First-principles data

We ran r²SCAN+rVV10 on Nb_6/NH-TiN(111) (full NH layer on the next N sites) (lowest-lying isomer found, unreacted with the support) (remark: this method missed its lab check; a larger cell may hold a lower, longer shape; rests on an intact structure that is metastable against reacting with the surface; an idealized termination) and found that its binding energy per atom against isolated adatoms (positive if bound) is 0.44 eV, its energy to detach one atom as an isolated adatom is 0.55 eV, its energy per atom relative to the bulk metal is 1.92 eV, its binding energy per atom against free atoms (positive if bound) is 4.84 eV, its energy to split into adsorbed clusters of 4 and 2 atoms is 0.15 eV and its energy to split into adsorbed clusters of 3 and 3 atoms is 0.27 eV. We ran r²SCAN+rVV10 on Co_5 cluster on α-cristobalite SiO$_{2}$(101) with 4.9 single silanols per nm² (lowest-lying isomer found, unreacted with the support) (remark: this method missed its lab check; rests on an intact structure that is metastable against reacting with the surface) and found that its binding energy per atom against isolated adatoms (positive if bound) is 1.59 eV, its binding energy per atom against free atoms (positive if bound) is 2.43 eV and its energy to split into adsorbed clusters of 3 and 2 atoms is 3.03 eV.